ordered Si0.5Sn0.25Ge0.25 in #6 by PET-OMAD-S (machine-learned potential) => E_mix (ref. SiGe and SiSn, both Pm) -2.462 meV/atom